According to PBEsol, the (100) Al<sub>5</sub>PAs<sub>4</sub> surface in Imm2 (4.0-Å-thick slab) has a calculated direct gap E<sub>g</sub>,dir of 1.983 eV.